Compound, Case, Method, Remark, Result
bare NiO(100), "etch step CCl4(g) → CCl3 (on 2 Ni) + Cl (on 1 Ni), where the CCl3 is held only through its Cl, with no bond from its C to the surface (CCl4 breaking its C-Cl bond), 1.38 nm² cell", HSE06-D3(BJ)//r²SCAN+rVV10, not checked against measurements; no Hubbard U, initial-state adsorption energy E_ads (negative values indicate binding) -0.72 eV; reaction energy referenced to the separated reactants 0.53 eV; net energy change ΔE from infinitely separated reactants to the lowest-energy product structure found for the same dissociation (whether or not bonded as in the equation) 0.37 eV
Ge(111) with one H on each top Ge atom, "etch step (*Ge)GeH2(OH) + H(g) → *Ge• + GeH3(OH)(g) (H• breaking the last Ge-Ge back bond), A = 1.25 nm² per surface cell", HSE06-D3(BJ)//r²SCAN+rVV10 with a CCSD(T) cluster correction, not checked against measurements, "initial-state adsorption energy E_ads (negative values indicate binding) 0.00 eV; net reaction energy including product desorption, relative to the separated reactants -0.86 eV; energy of the adsorbed product state with respect to the separated reactants -1.16 eV; desorption energy (E_des) of the gas-phase product 0.30 eV"
"amorphous Si2N2O with 1.7 NH2, 3.4 OH and 3.4 NH per nm²", "etch step (*NH)(*O)Si(OH)2 + H2O(g) → (*NH)Si(OH)3 + *OH (H2O breaking the Si-O back bond, with a neighbouring group of the surface as the proton's relay; once the site has reacted with 1 H2O), at the Si that starts bonded to O at 1.62, O at 1.63, O at 1.66 and N at 1.71 Å, whose 1.66 Å bond breaks, 1.18 nm² cell", HSE06-D3(BJ)//r²SCAN+rVV10, "not checked against measurements; one patch of a glass that a learned potential made; one site of one small amorphous model; the surface is metastable, as it has a lower form", binding energy of the reactant to the surface (negative if bound) -0.73 eV; reaction energy at the most favourable site found (product relative to separated reactants) -0.16 eV
"bare cubic TaN(100), distorted", "reaction BH3 → BH2* + H* (dissociative adsorption), lateral cell area of 1.54 nm²", r²SCAN+rVV10, not checked against measurements; its electronic state is in doubt; the ideal slab's distortion is peculiar to this cell, "binding energy before reaction (negative if bound) -2.86 eV; reaction energy relative to the separated reactants, product at the best site found -2.22 eV"
α-cristobalite SiO2(101) surface with 4.9 single silanols/nm², "etch step (*O)3Si(SH) + HCl(g) → (*O)3SiCl + H2S(g) (HCl replacing SH), 1.63 nm² slab model", HSE06-D3(BJ)//r²SCAN+rVV10, not checked against measurements, binding energy of the reactant to the surface (negative if bound) -0.45 eV
fluorinated wurtzite ZnO(10-10) with 11.9 F/nm², "ligand transfer F* + BF2Cl → Cl* + BF3, which hands Cl to a top Zn atom (originally bonded to 4 F and 1 O), A = 1.34 nm² per surface cell", RPBE//r²SCAN+rVV10, "not checked against measurements; the surface is metastable, as it has a lower form", "initial-state adsorption energy E_ads (negative values indicate binding) 0.13 eV; net reaction energy including product desorption, relative to the separated reactants -0.98 eV; energy of the adsorbed product state with respect to the separated reactants -0.73 eV; desorption energy (E_des) of the gas-phase product -0.24 eV"
bare monoclinic HfO2(001), "etch step *HfF + HF(g) → *HfF-F + H (on 1 O), where F is shared with Hf (HF splitting its H-F bond; once the site has reacted with 1 HF), 1.06 nm² cell", RPBE//r²SCAN+rVV10, "not checked against measurements; the surface is metastable, as it has a lower form", initial-state adsorption energy E_ads (negative values indicate binding) -0.18 eV; reaction energy referenced to the separated reactants -1.70 eV
ZnF2(110) with a single ZnF2 unit added, "ligand transfer F* + Al(CH3)3 → CH3* + AlF(CH3)2, which hands CH3 to the added Zn atom (originally bonded to 5 F), A = 1.65 nm² per surface cell", rev-vdW-DF2//r²SCAN+rVV10, not checked against measurements, initial-state adsorption energy E_ads (negative values indicate binding) -1.98 eV
hydroxylated (0001) slab of hexagonal La2O3 bearing 10.0 OH per square nanometer of surface, "reaction O-AlMe(OiPr)* + H2O → O-Al(OH)(OiPr)* + CH4 (co-reactant's ligand exchange; following O-H* + AlMe2(OiPr) → O-AlMe(OiPr)* + CH4; the grafted Al is bonded to one O and one OH of the surface), lateral cell area of 1.20 nm²", r²SCAN+rVV10, not checked against measurements, "binding energy before reaction (negative if bound) -0.80 eV; overall reaction energy, from separated reactants to separated products -1.62 eV; pre-desorption reaction energy, from separated reactants to adsorbed products -1.83 eV; E_des of the gaseous product 0.20 eV"
"(11-20) face of AlN, otherwise bare", "reaction H2O(g) + H* → OH* + H2(g) (exchange with a surface group; the molecule's H atom bonds to the surface group's H atom, and the rest of the molecule stays on the surface) at a surface Al atom, lateral cell size 1.07 nm²", rev-vdW-DF2//r²SCAN+rVV10, not checked against measurements, initial-state adsorption energy ΔE_ads (negative if energetically favourable) -1.98 eV; energy of the separated products relative to the separated reactants -0.64 eV; pre-desorption reaction energy E_rxn (vs. separated reactants) -0.85 eV; desorption energy E_des of the gaseous product 0.21 eV
Si(110) with H termination away from the reaction site, "reaction SiHCl3(g) → SiHCl2* + Cl* (dissociative adsorption) at two top atoms that face each other across a trough (bare Si and bare Si), lateral cell area of 1.25 nm²", HSE06-D3(BJ)//r²SCAN+rVV10, not checked against measurements, "binding energy before reaction (negative if bound) -0.45 eV; energy of reaction, from isolated reactants to product -2.43 eV"
"diamond(100)-(2×1) with H on both atoms of every dimer, one each", "etch step H2O2(g) → H2O (near the surface, with no covalent bond to it) + O (on a further C and a further H), with the surface's C-H parted (the first reaction of H2O2 near the C-C back bond of (*C)2(*CH)CH), A = 1.01 nm² per surface cell", rev-vdW-DF2//r²SCAN+rVV10, not checked against measurements, initial-state adsorption energy E_ads (negative values indicate binding) -0.17 eV; reaction energy referenced to the separated reactants -2.97 eV
bare monoclinic ZrO2(001), "etch step CF4(g) → CF3 (on 1 O and 1 Zr) + F (on 2 Zr) (CF4 breaking its C-F bond), 1.07 nm² cell", r²SCAN+rVV10, "not checked against measurements; the surface is metastable, as it has a lower form", binding energy of the reactant to the surface (negative if bound) -0.37 eV; ΔE_rxn from isolated reactants to product -3.19 eV
"Si0.5Ge0.5(100) with OH-terminated Si and H-terminated Ge on every dimer, on alternate sides of the row", "reaction O-H* + ZnEt2 → O-ZnEt* + C2H6 (first ligand exchange), lateral cell area of 1.22 nm²", ωB97M-V//r²SCAN+rVV10 with a CCSD(T) cluster correction, not checked against measurements; one random arrangement of the alloy, "binding energy before reaction (negative if bound) -0.84 eV; overall reaction energy, from separated reactants to separated products -1.43 eV; pre-desorption reaction energy, from separated reactants to adsorbed products -1.71 eV; E_des of the gaseous product 0.28 eV"
β-phase Si3N4(0001) at coverages of 6.0 NH2 nm⁻² and 6.0 NH nm⁻², "reaction N-H* + SnMe(NMe2)3 → N-SnMe(NMe2)2* + HNMe2 (first ligand exchange), lateral cell size 1.50 nm²", HSE06-D3(BJ)//r²SCAN+rVV10, not checked against measurements, initial-state adsorption energy ΔE_ads (negative if energetically favourable) -0.79 eV; energy of the separated products relative to the separated reactants -0.75 eV; energy of reaction ΔE_r at the most favourable site studied (reactants and products both separated) -0.89 eV; pre-desorption reaction energy E_rxn (vs. separated reactants) -1.21 eV; desorption energy E_des of the gaseous product 0.46 eV
bare (010) surface of β-Ga2O3, "etch step CF3I(g) → CF3 (on 1 O) + I (on 2 Ga), with the surface's Ga-O formed, and Ga-O and Ga-O parted (CF3I breaking its C-I bond), 1.37 nm² slab model", rev-vdW-DF2//r²SCAN+rVV10, "not checked against measurements; the surface is metastable, as it has a lower form", binding energy of the reactant to the surface (negative if bound) -0.86 eV; ΔE_rxn from isolated reactants to product -3.01 eV
clean GaAs (110) facet, "reaction CCl4(g) → CCl3* + Cl* (dissociative adsorption; CCl3 goes to the As atom and Cl to the Ga atom) at two bonded surface atoms (bare Ga and bare As), lateral cell area of 1.35 nm²", RPBE//r²SCAN+rVV10, not checked against measurements, "binding energy before reaction (negative if bound) 0.29 eV; energy of reaction, from isolated reactants to product -0.79 eV"
"InP(111)A-2×2, otherwise clean", "reaction AsH2C(CH3)3(g) + Cl* → AsHC(CH3)3* + HCl(g) (exchange with a surface group; the molecule's H atom bonds to the surface group's Cl atom, and the rest of the molecule stays on the surface) at a surface In atom, H on an adjacent P, 1.80 nm² surface cell", HSE06-D3(BJ)//r²SCAN+rVV10, not checked against measurements, "binding energy before reaction (negative if bound) -1.11 eV; overall reaction energy, from separated reactants to separated products 0.52 eV; pre-desorption reaction energy, from separated reactants to adsorbed products 0.23 eV; E_des of the gaseous product 0.29 eV"
"chlorinated α-Al2O3(0001) surface: 5.1 terminal Cl per nm², 5.1 bridging OH per nm²", "reaction O-H* + SiH2Cl2 → O-SiH2Cl* + HCl (first ligand exchange), lateral cell size 1.37 nm²", HSE06-D3(BJ)//r²SCAN+rVV10, not checked against measurements, initial-state adsorption energy ΔE_ads (negative if energetically favourable) -0.35 eV; energy of the separated products relative to the separated reactants 1.61 eV; energy of reaction ΔE_r at the most favourable site studied (reactants and products both separated) 0.67 eV; pre-desorption reaction energy E_rxn (vs. separated reactants) 1.38 eV; desorption energy E_des of the gaseous product 0.23 eV
hydroxylated anatase TiO2(001) with 4.7 terminal OH/nm², "etch step *Ti + *OH + HI(g) → *Ti-I + H2O(g) (HI turning OH into H2O), A = 1.28 nm² per surface cell", RPBE//r²SCAN+rVV10, not checked against measurements, "initial-state adsorption energy E_ads (negative values indicate binding) -0.04 eV; net reaction energy including product desorption, relative to the separated reactants 1.49 eV; energy of reaction at the most favorable site found, from isolated reactants to desorbed products 0.19 eV; energy of the adsorbed product state with respect to the separated reactants 0.26 eV"
bare amorphous InGaZnO4, "reaction AlMe2(OiPr) → AlMe(OiPr)* + Me* (dissociative adsorption), 1.16 nm² cell", RPBE//r²SCAN+rVV10, not checked against measurements; one patch of a glass that a learned potential made, initial-state adsorption energy ΔE_ads (negative if energetically favourable) -1.67 eV; reaction energy ΔE_r with respect to the isolated reactants -0.93 eV; ΔE from the isolated reactants to the product at the lowest-energy site found -2.51 eV
otherwise hydrogen-terminated 4H-SiC(11-20) surface, "reaction SiH2(g) + CH3* → CH2(SiH3)* (insertion in a surface bond) at a surface Si atom, H on an adjacent C atom, 1.07 nm² surface cell", HSE06-D3(BJ)//r²SCAN+rVV10 with a ωB97M-V cluster correction, not checked against measurements, initial-state adsorption energy ΔE_ads (negative if energetically favourable) -0.41 eV; reaction energy ΔE_r with respect to the isolated reactants -2.59 eV
(110) MgF2, "ligand transfer F* + BCl3 → Cl* + BFCl2, which hands Cl to a top Mg atom (originally bonded to 5 F; already with 1 Cl in place of as many F), A = 1.58 nm² per surface cell", ωB97M-V//r²SCAN+rVV10, not checked against measurements, initial-state adsorption energy E_ads (negative values indicate binding) -1.09 eV; energy of the adsorbed product state with respect to the separated reactants -0.40 eV
β-ZrF4(100) with one added ZrF4 unit, "ligand transfer F* + Sn(acac)2 → acac* + SnF(acac), which hands acac to the added Zr atom (originally bonded to 6 F), 1.54 nm² cell", HSE06-D3(BJ)//r²SCAN+rVV10, not checked against measurements; crowded by its periodic images, initial-state adsorption energy E_ads (negative values indicate binding) -1.93 eV
clean GaSb(110), "reaction GeH4(g) → GeH3* + H* (dissociative adsorption; GeH3 goes to the Ga atom and H to the Sb atom) at two bonded surface atoms (bare Ga and bare Sb), 1.58 nm² cell", HSE06-D3(BJ)//r²SCAN+rVV10, not checked against measurements, "binding energy before reaction (negative if bound) -0.47 eV; energy of reaction, from isolated reactants to product -0.19 eV; reaction energy relative to the separated reactants, product at the best site found -0.82 eV"
bixbyite Y2O3(111) with a bridging hydroxyl coverage of 3.1 OH/nm², "reaction O-H* + ZnEt2 → O-ZnEt* + C2H6 (first ligand exchange), lateral cell area of 1.94 nm²", rev-vdW-DF2//r²SCAN+rVV10, not checked against measurements, "binding energy before reaction (negative if bound) -1.04 eV; overall reaction energy, from separated reactants to separated products -1.08 eV; pre-desorption reaction energy, from separated reactants to adsorbed products -1.24 eV; E_des of the gaseous product 0.16 eV"
(0001) LaF3, "ligand transfer F* + MoO2Cl2 → Cl* + MoO2FCl, which hands Cl to a top La atom (originally bonded to 9 F), A = 1.33 nm² per surface cell", rev-vdW-DF2//r²SCAN+rVV10, not checked against measurements, initial-state adsorption energy E_ads (negative values indicate binding) -1.06 eV
bare Co(0001), "reaction W(CO)6 → W(CO)5* + CO* (dissociative adsorption), 0.84 nm² cell", RPBE//r²SCAN+rVV10, not checked against measurements, "binding energy before reaction (negative if bound) -0.09 eV; energy of reaction, from isolated reactants to product -0.18 eV; reaction energy relative to the separated reactants, product at the best site found -0.53 eV"
InAs(111)B-2×2 free of foreign adsorbates, "reaction Zn(C2H5)2(g) → ZnC2H5* + C2H5* (dissociative adsorption) at two atoms of one trimer (bare As and bare As), lateral cell area of 1.92 nm²", rev-vdW-DF2//r²SCAN+rVV10, not checked against measurements, "binding energy before reaction (negative if bound) -0.50 eV; energy of reaction, from isolated reactants to product -1.03 eV"
adsorbate-free W(110), "reaction Cu(acac)2 → Cu(acac)* + acac* (dissociative adsorption), lateral cell area of 1.13 nm²", r²SCAN+rVV10, not checked against measurements, "binding energy before reaction (negative if bound) -6.17 eV; reaction energy relative to the separated reactants, product at the best site found -5.70 eV"
InF3(01-12), "ligand transfer F* + AlH(CH3)2 → H* + AlF(CH3)2, which hands H to a top In atom (originally bonded to 6 F), 1.17 nm² cell", RPBE//r²SCAN+rVV10, not checked against measurements, "initial-state adsorption energy E_ads (negative values indicate binding) -1.72 eV; net reaction energy including product desorption, relative to the separated reactants -0.95 eV; energy of the adsorbed product state with respect to the separated reactants -1.63 eV; desorption energy (E_des) of the gas-phase product 0.68 eV"
six-coordinate site of α-AlF3(01-12), "ligand transfer F* + AlCl(CH3)2 → Cl* + AlF(CH3)2, which hands Cl to a top Al atom (originally bonded to 6 F; already with 2 Cl in place of as many F), A = 1.92 nm² per surface cell", HSE06-D3(BJ)//r²SCAN+rVV10, not checked against measurements, initial-state adsorption energy E_ads (negative values indicate binding) -2.21 eV